DFT results

orthorhombic Sr$_2$TbInS$_5$ (Cmc2$_1$); DFT-r2SCAN (remark: 4f levels left out); computed E$_g$ 2.27 eV